| compound | space group | case | method | result |
|---|---|---|---|---|
| monoclinic Al3InAs3Sb | Cm, no. 8 | - | LDA | formation energy -0.33 eV per atom |
| orthorhombic AuLi3S2 | Ibam, no. 72 | (010) surface, 16.9 Å film | GLLB-SC | computed band gap 4.33 eV |
| trigonal Ga2PN | P3m1, no. 156 | - | PBEsol | density of states within about 0.4 eV of the Fermi level 0.079 states/eV per atom |
| Sn2SeSO8 | - | 2D slab | SCAN | computed band gap 4.09 eV |